Relaxed structures from a DFT study of Zn on Ga's site at the As core of the Lomer edge dislocation in GaAs (F-43m)

They can include metastable forms and reference structures, such as a clean host or a free molecule. Learned potentials proposed many of the starting structures, and made any amorphous part.

The defect in the dipole's cell (As280Ga279Zn, charge -1), relaxed in r2SCAN:
560
Lattice="19.9079 -20.1493 -2.0116 19.9108 20.1493 1.9971 0 0 16.0337" pbc="T T T"
Ga 19.954 -18.002 -0.007
As 22.048 -16.563 -0.008
As 18.078 -16.508 -0.008
Ga 24.437 -12.28 -0.009
Ga 20.444 -12.248 -0.008
Ga 16.546 -12.144 -0.006
Ga 12.631 -11.983 -0.005
As 26.513 -10.881 -0.009
As 18.533 -10.755 -0.006
As 22.456 -10.81 -0.009
As 10.615 -10.677 -0.004
As 14.638 -10.681 -0.006
Ga 8.632 -6.676 -0.003
Ga 12.598 -6.676 -0.005
Ga 16.499 -6.565 -0.006
Ga 20.372 -6.474 -0.008
Ga 24.392 -6.46 -0.009
Ga 28.503 -6.362 -0.021
Ga 32.546 -6.362 -0.022
As 10.615 -5.364 -0.004
As 6.727 -5.225 -0.003
As 14.504 -5.226 -0.005
As 18.356 -5.038 -0.007
As 22.321 -5.027 -0.007
As 26.367 -4.972 -0.002
As 34.683 -4.973 -0.004
As 30.525 -4.85 0.013
Ga 9.399 -1.239 -0.004
Ga 11.832 -1.239 -0.004
Ga 5.555 -0.822 -0.002
Ga 15.675 -0.821 -0.006
Ga 1.543 -0.741 0
Ga 19.688 -0.741 -0.007
Ga 23.724 -0.697 -0.006
Ga 37.326 -0.697 -0.011
Ga 27.799 -0.634 0.017
Ga 33.252 -0.634 0.015
As 19.559 -19.402 1.997
Ga 18.295 -15.095 1.997
Ga 22.261 -15.139 1.996
As 20.331 -13.671 1.997
As 24.349 -13.735 1.995
As 16.476 -13.521 1.998
Ga 18.533 -9.361 1.998
Ga 22.462 -9.362 1.995
Ga 26.513 -9.383 1.994
Ga 30.525 -9.389 1.993
Ga 10.615 -9.334 2
Ga 14.627 -9.335 1.998
As 8.606 -8.019 2.001
As 12.624 -8.018 1.999
As 16.579 -7.934 1.998
As 20.473 -7.9 1.996
As 24.469 -7.926 1.995
As 28.516 -7.864 1.994
Ga 10.615 -4.03 2
Ga 6.845 -3.864 2.001
Ga 14.386 -3.864 1.999
Ga 18.158 -3.624 1.997
Ga 22.126 -3.593 1.996
Ga 26.23 -3.491 1.994
Ga 34.821 -3.491 1.992
Zn 30.525 -3.354 1.994
As 8.792 -2.513 2
As 12.439 -2.514 2
As 5.123 -2.214 2.003
As 16.108 -2.214 1.998
As 20.043 -2.147 1.997
As 24.047 -2.117 1.995
As 37.003 -2.117 1.99
As 28.218 -2.024 1.994
As 32.833 -2.024 1.992
Ga 8.185 1.911 2.002
Ga 13.046 1.911 1.999
Ga 4.057 2.1 2.003
Ga 17.175 2.1 1.997
Ga 21.187 2.147 1.996
Ga 25.121 2.206 1.996
Ga 35.93 2.206 1.99
Ga 28.794 2.671 1.994
Ga 32.257 2.671 1.992
As 10.616 3.108 2
As 6.243 3.469 2.002
As 14.989 3.468 1.999
As 19.093 3.586 1.998
As 23.062 3.64 1.996
As 26.77 3.927 1.994
As 34.28 3.927 1.992
As 30.525 4.272 1.993
Ga 8.603 7.723 2.001
Ga 12.63 7.723 2
Ga 16.704 7.869 1.999
Ga 20.698 7.901 1.997
Ga 24.595 8.005 1.995
Ga 28.51 8.166 1.994
As 10.617 9.247 2.002
As 14.627 9.268 2
As 18.685 9.338 1.998
As 22.608 9.395 1.996
As 26.503 9.468 1.995
Ga 24.643 13.585 1.995
Ga 16.75 13.689 2
Ga 20.769 13.675 1.997
As 18.82 15.122 1.998
As 22.785 15.111 1.997
Ga 19.952 -18.003 4.001
As 22.046 -16.564 4
As 18.077 -16.509 4.002
Ga 24.437 -12.28 3.999
Ga 20.444 -12.248 4.001
Ga 16.546 -12.144 4.002
Ga 12.631 -11.983 4.003
As 26.513 -10.881 3.997
As 18.532 -10.755 4.002
As 22.456 -10.81 3.999
As 10.615 -10.677 4.004
As 14.638 -10.681 4.003
Ga 8.632 -6.676 4.005
Ga 12.598 -6.676 4.003
Ga 16.499 -6.565 4.003
Ga 20.372 -6.474 4
Ga 24.392 -6.461 3.998
Ga 28.504 -6.361 4.008
Ga 32.547 -6.362 4.006
As 10.615 -5.364 4.004
As 6.727 -5.225 4.005
As 14.504 -5.226 4.003
As 18.356 -5.038 4.001
As 22.321 -5.027 3.999
As 26.367 -4.972 3.99
As 34.683 -4.972 3.988
As 30.526 -4.851 3.976
Ga 9.399 -1.239 4.004
Ga 11.832 -1.239 4.005
Ga 5.555 -0.822 4.007
Ga 15.675 -0.821 4.002
Ga 1.543 -0.741 4.008
Ga 19.688 -0.741 4.001
Ga 23.724 -0.697 3.997
Ga 37.327 -0.697 3.992
Ga 27.797 -0.634 3.971
Ga 33.253 -0.633 3.969
As 7.752 0.53 4.006
As 13.479 0.53 4.003
As 3.681 0.696 4.008
As 17.55 0.696 4.001
As 21.58 0.747 4
As 25.612 0.825 4.002
As 35.439 0.826 3.996
As 29.279 1.329 3.996
As 31.771 1.33 3.995
Ga 10.616 4.636 4.004
Ga 6.406 4.913 4.006
Ga 14.827 4.912 4.003
Ga 18.88 5.01 4.002
Ga 22.846 5.054 4.001
Ga 26.679 5.3 3.998
Ga 34.372 5.3 3.995
Ga 30.526 5.571 3.996
As 8.583 6.216 4.005
As 12.649 6.216 4.004
As 16.791 6.413 4.003
As 20.809 6.478 4.001
As 24.664 6.628 3.999
As 28.516 6.832 3.998
As 32.535 6.833 3.996
Ga 14.629 10.766 4.003
Ga 18.68 10.786 4.002
Ga 22.608 10.789 4
Ga 26.514 10.814 3.999
As 16.673 12.223 4.003
As 20.668 12.249 4.001
As 24.562 12.215 3.999
As 12.626 12.285 4.004
Ga 22.984 16.525 4.001
Ga 19.016 16.556 4.002
As 21.099 18.002 4.001
As 19.554 -19.404 6.005
Ga 18.294 -15.095 6.006
Ga 22.26 -15.14 6.004
As 20.33 -13.671 6.005
As 24.348 -13.736 6.003
As 16.475 -13.521 6.007
Ga 18.532 -9.361 6.006
Ga 22.46 -9.364 6.003
Ga 26.505 -9.393 6.004
Ga 30.525 -9.399 6.003
Ga 10.615 -9.334 6.008
Ga 14.627 -9.335 6.007
As 8.606 -8.019 6.01
As 12.624 -8.018 6.008
As 16.578 -7.934 6.007
As 20.472 -7.9 6.005
As 24.467 -7.927 6.001
As 28.509 -7.88 6.001
Ga 10.615 -4.03 6.008
Ga 6.844 -3.864 6.009
Ga 14.387 -3.864 6.008
Ga 18.162 -3.625 6.005
Ga 22.134 -3.595 6.002
Ga 26.23 -3.521 5.994
Ga 34.821 -3.521 5.992
Ga 30.525 -3.402 5.98
As 8.791 -2.513 6.008
As 12.44 -2.514 6.009
As 5.12 -2.215 6.011
As 16.11 -2.214 6.006
As 20.049 -2.148 6.005
As 24.06 -2.118 6.001
As 36.99 -2.117 5.997
As 28.225 -2.024 5.99
As 32.825 -2.024 5.988
Ga 8.185 1.911 6.01
Ga 13.047 1.911 6.007
Ga 4.056 2.099 6.012
Ga 17.176 2.099 6.005
Ga 21.188 2.147 6.004
Ga 25.123 2.205 6.004
Ga 35.929 2.206 5.998
Ga 28.793 2.672 5.995
Ga 32.258 2.672 5.994
As 10.616 3.108 6.008
As 6.242 3.468 6.01
As 14.989 3.468 6.007
As 19.094 3.585 6.006
As 23.064 3.64 6.006
As 26.77 3.928 6.002
As 34.281 3.928 6
As 30.525 4.272 6.001
Ga 8.603 7.723 6.009
Ga 12.631 7.723 6.008
Ga 16.704 7.869 6.006
Ga 20.698 7.901 6.005
Ga 24.595 8.005 6.003
Ga 28.51 8.166 6.002
As 10.617 9.246 6.007
As 14.627 9.268 6.006
As 18.685 9.338 6.006
As 22.609 9.395 6.004
As 26.503 9.468 6.003
Ga 24.643 13.585 6.003
Ga 16.75 13.688 6.006
Ga 20.769 13.675 6.006
As 18.82 15.122 6.005
As 22.785 15.111 6.004
Ga 19.949 -18.004 8.009
As 22.044 -16.565 8.008
As 18.072 -16.512 8.009
Ga 24.434 -12.284 8.008
Ga 20.443 -12.248 8.009
Ga 16.545 -12.144 8.011
Ga 12.63 -11.983 8.012
As 26.511 -10.886 8.007
As 18.532 -10.755 8.01
As 22.455 -10.811 8.007
As 10.615 -10.676 8.013
As 14.637 -10.681 8.011
Ga 8.632 -6.676 8.014
Ga 12.598 -6.676 8.012
Ga 16.499 -6.565 8.011
Ga 20.371 -6.475 8.008
Ga 24.384 -6.468 8.006
Ga 28.472 -6.383 8.005
Ga 32.578 -6.383 8.004
As 10.615 -5.363 8.013
As 6.727 -5.225 8.014
As 14.504 -5.225 8.012
As 18.356 -5.038 8.009
As 22.321 -5.027 8.007
As 26.36 -4.975 8.004
As 34.689 -4.976 8.002
As 30.525 -4.859 8.009
Ga 9.399 -1.239 8.012
Ga 11.833 -1.239 8.013
Ga 5.553 -0.822 8.015
Ga 15.678 -0.822 8.01
Ga 1.539 -0.743 8.016
Ga 19.693 -0.742 8.009
Ga 23.731 -0.701 8.006
Ga 37.32 -0.7 8.001
Ga 27.823 -0.633 7.997
Ga 33.227 -0.633 7.995
As 7.75 0.529 8.014
As 13.48 0.529 8.011
As 3.677 0.695 8.016
As 17.553 0.695 8.009
As 21.586 0.745 8.008
As 25.624 0.817 8.007
As 35.427 0.817 8.001
As 29.281 1.339 8.004
As 31.769 1.339 8.003
Ga 10.616 4.635 8.013
Ga 6.404 4.912 8.014
Ga 14.828 4.911 8.011
Ga 18.881 5.009 8.01
Ga 22.848 5.053 8.01
Ga 26.68 5.301 8.006
Ga 34.371 5.301 8.004
Ga 30.526 5.57 8.005
As 8.582 6.214 8.013
As 12.65 6.214 8.012
As 16.792 6.413 8.01
As 20.81 6.477 8.01
As 24.665 6.628 8.008
As 28.517 6.833 8.007
As 32.535 6.833 8.005
Ga 14.637 10.756 8.014
Ga 18.682 10.785 8.01
Ga 22.609 10.789 8.008
Ga 26.514 10.814 8.008
As 16.674 12.221 8.009
As 20.669 12.249 8.009
As 24.563 12.215 8.008
As 12.632 12.269 8.011
Ga 22.98 16.524 8.009
Ga 19.008 16.555 8.008
As 21.093 18.002 8.008
As 19.553 -19.404 10.014
Ga 18.293 -15.096 10.013
Ga 22.259 -15.142 10.012
As 20.33 -13.672 10.012
As 24.346 -13.738 10.011
As 16.475 -13.521 10.015
Ga 18.532 -9.361 10.014
Ga 22.459 -9.365 10.012
Ga 26.503 -9.395 10.011
Ga 10.615 -9.334 10.017
Ga 14.627 -9.335 10.015
As 8.606 -8.019 10.018
As 12.624 -8.018 10.016
As 16.578 -7.934 10.015
As 20.472 -7.9 10.013
As 24.467 -7.928 10.011
As 28.511 -7.879 10.01
Ga 10.615 -4.03 10.017
Ga 6.844 -3.864 10.018
Ga 14.387 -3.864 10.016
Ga 18.162 -3.625 10.014
Ga 22.135 -3.596 10.012
Ga 26.227 -3.524 10.011
Ga 34.824 -3.524 10.009
Ga 30.526 -3.373 10.009
As 8.791 -2.513 10.017
As 12.44 -2.514 10.017
As 5.12 -2.215 10.019
As 16.111 -2.214 10.014
As 20.05 -2.148 10.014
As 24.062 -2.118 10.012
As 36.988 -2.118 10.007
As 28.226 -2.025 10.011
As 32.824 -2.025 10.009
Ga 8.183 1.91 10.018
Ga 13.048 1.91 10.015
Ga 4.054 2.098 10.02
Ga 17.178 2.099 10.014
Ga 21.191 2.145 10.013
Ga 25.129 2.2 10.013
Ga 35.922 2.201 10.007
Ga 28.792 2.674 10.01
Ga 32.258 2.674 10.009
As 10.616 3.106 10.017
As 6.241 3.467 10.018
As 14.991 3.467 10.015
As 19.096 3.584 10.014
As 23.068 3.636 10.013
As 26.77 3.929 10.011
As 34.281 3.929 10.009
As 30.525 4.272 10.01
Ga 8.601 7.718 10.018
Ga 12.632 7.718 10.017
Ga 16.707 7.865 10.016
Ga 20.699 7.901 10.014
Ga 24.596 8.005 10.012
Ga 28.511 8.166 10.011
As 10.617 9.241 10.017
As 14.63 9.263 10.016
As 18.685 9.337 10.014
As 22.609 9.394 10.012
As 26.503 9.468 10.012
Ga 24.643 13.585 10.012
Ga 16.758 13.681 10.014
Ga 20.77 13.674 10.014
As 18.82 15.122 10.013
As 22.785 15.111 10.013
Ga 19.952 -18.003 12.018
As 22.046 -16.564 12.017
As 18.076 -16.509 12.017
Ga 24.434 -12.284 12.015
Ga 20.443 -12.249 12.017
Ga 16.546 -12.144 12.019
Ga 12.631 -11.983 12.021
As 26.511 -10.886 12.014
As 18.532 -10.755 12.019
As 22.455 -10.811 12.016
As 10.615 -10.677 12.021
As 14.638 -10.681 12.019
Ga 8.632 -6.676 12.022
Ga 12.598 -6.676 12.02
Ga 16.499 -6.565 12.019
Ga 20.371 -6.475 12.017
Ga 24.384 -6.468 12.017
Ga 28.473 -6.383 12.016
Ga 32.577 -6.383 12.015
As 10.615 -5.363 12.021
As 6.726 -5.225 12.022
As 14.504 -5.225 12.02
As 18.356 -5.038 12.018
As 22.321 -5.027 12.018
As 26.361 -4.975 12.018
As 34.689 -4.976 12.016
As 30.525 -4.859 12.01
Ga 9.399 -1.239 12.021
Ga 11.833 -1.239 12.021
Ga 5.552 -0.822 12.024
Ga 15.678 -0.822 12.019
Ga 1.538 -0.743 12.025
Ga 19.693 -0.742 12.018
Ga 23.731 -0.701 12.019
Ga 37.319 -0.7 12.014
Ga 27.824 -0.634 12.025
Ga 33.227 -0.633 12.023
As 7.75 0.529 12.023
As 13.48 0.529 12.02
As 3.677 0.695 12.025
As 17.553 0.695 12.018
As 21.586 0.745 12.018
As 25.624 0.816 12.018
As 35.427 0.817 12.013
As 29.281 1.338 12.017
As 31.769 1.339 12.015
Ga 10.616 4.633 12.021
Ga 6.404 4.91 12.023
Ga 14.829 4.91 12.02
Ga 18.882 5.008 12.018
Ga 22.848 5.053 12.017
Ga 26.68 5.3 12.016
Ga 34.371 5.3 12.014
Ga 30.526 5.57 12.015
As 8.582 6.212 12.022
As 12.65 6.212 12.02
As 16.794 6.41 12.019
As 20.811 6.477 12.017
As 24.665 6.628 12.016
As 28.517 6.832 12.015
As 32.535 6.833 12.013
Ga 10.617 10.745 12.021
Ga 14.639 10.754 12.02
Ga 18.683 10.783 12.019
Ga 22.609 10.789 12.017
Ga 26.514 10.814 12.016
As 16.675 12.22 12.02
As 20.669 12.249 12.018
As 24.563 12.215 12.016
As 12.63 12.27 12.021
Ga 22.979 16.524 12.017
Ga 19.007 16.553 12.019
As 21.091 18.001 12.018
As 19.559 -19.402 14.022
Ga 18.295 -15.095 14.022
Ga 22.261 -15.14 14.021
As 20.331 -13.671 14.021
As 24.348 -13.736 14.021
As 16.476 -13.521 14.023
Ga 18.533 -9.361 14.023
Ga 22.46 -9.364 14.021
Ga 26.505 -9.393 14.017
Ga 30.525 -9.4 14.016
Ga 10.615 -9.334 14.025
Ga 14.627 -9.335 14.024
As 8.606 -8.019 14.026
As 12.624 -8.018 14.024
As 16.578 -7.935 14.024
As 20.472 -7.9 14.022
As 24.468 -7.927 14.022
As 28.509 -7.88 14.019
Ga 10.615 -4.03 14.025
Ga 6.844 -3.864 14.026
Ga 14.387 -3.864 14.025
Ga 18.162 -3.625 14.022
Ga 22.134 -3.595 14.023
Ga 26.23 -3.521 14.027
Ga 34.821 -3.521 14.026
Ga 30.526 -3.405 14.039
As 8.791 -2.513 14.025
As 12.44 -2.514 14.026
As 5.12 -2.215 14.028
As 16.11 -2.214 14.023
As 20.049 -2.148 14.023
As 24.06 -2.118 14.023
As 36.989 -2.117 14.018
As 28.226 -2.025 14.031
As 32.825 -2.025 14.03
Ga 8.184 1.91 14.027
Ga 13.047 1.91 14.024
Ga 4.055 2.099 14.029
Ga 17.177 2.099 14.022
Ga 21.189 2.146 14.022
Ga 25.123 2.205 14.022
Ga 35.928 2.205 14.016
Ga 28.793 2.672 14.026
Ga 32.258 2.672 14.025
As 10.616 3.107 14.025
As 6.242 3.468 14.027
As 14.99 3.467 14.024
As 19.094 3.585 14.023
As 23.064 3.639 14.021
As 26.77 3.928 14.02
As 34.281 3.928 14.017
As 30.526 4.271 14.019
Ga 8.601 7.718 14.025
Ga 12.632 7.718 14.024
Ga 16.707 7.865 14.023
Ga 20.699 7.9 14.022
Ga 24.595 8.005 14.02
Ga 28.511 8.166 14.019
As 10.617 9.241 14.025
As 14.63 9.263 14.024
As 18.685 9.337 14.023
As 22.609 9.394 14.021
As 26.503 9.468 14.02
Ga 24.642 13.585 14.02
Ga 16.758 13.681 14.025
Ga 20.77 13.674 14.023
As 18.82 15.122 14.024
As 22.785 15.111 14.022
As 7.752 0.529 16.031
As 13.479 0.53 16.028
As 3.68 0.696 16.033
As 17.55 0.696 16.026
As 21.58 0.747 16.026
As 25.613 0.824 16.023
As 35.439 0.825 16.018
As 29.28 1.329 16.025
As 31.771 1.33 16.023
Ga 10.616 4.635 16.029
Ga 6.405 4.912 16.031
Ga 14.828 4.911 16.028
Ga 18.88 5.009 16.027
Ga 22.846 5.054 16.026
Ga 26.679 5.3 16.024
Ga 34.372 5.3 16.022
Ga 30.526 5.571 16.023
As 8.582 6.215 16.031
As 12.65 6.214 16.03
As 16.792 6.413 16.028
As 20.81 6.478 16.026
As 24.664 6.628 16.024
As 28.516 6.832 16.023
As 32.535 6.833 16.022
Ga 14.636 10.756 16.026
Ga 18.682 10.785 16.028
Ga 22.609 10.789 16.025
Ga 26.514 10.814 16.024
As 16.674 12.221 16.03
As 20.669 12.249 16.026
As 24.563 12.215 16.024
As 12.632 12.269 16.03
Ga 22.98 16.524 16.026
Ga 19.008 16.555 16.029
As 21.093 18.001 16.027
